Calculated properties

CsScSnO4 (C2/m); DFT (r2SCAN); B_0 69 GPa
monoclinic K2SnGeF6 (No. 6); evGW0 from PBE; E_g^dir (evGW₀) 6.95 eV
cubic rubidium hexafluorophosphate (No. 225); DFT (r2SCAN); E_f -2.99 eV per atom
rhombohedral CuBeScTe3 (No. 160); DFT (r2SCAN); E_f -0.73 eV per atom